DFT results

r2SCAN meta-GGA gives ordered Na<sub>0.5</sub>Li<sub>0.5</sub>Br (Pmn2<sub>1</sub>) a net moment of 0.00 μB per atom.
r2SCAN+rVV10 gives TlSbS<sub>2</sub> (Cm) a net moment of 0.00 μB per atom.